Computed values

Within ωB97X-D3(BJ), gaseous BH2(CF3)⁺ (doublet, cation of: (trifluoromethyl)borane) is found to have a vibrational zero-point energy of 0.899 eV, a lowest normal-mode frequency (harmonic) of 88 1/cm and a highest harmonic vibrational frequency of 2883 1/cm.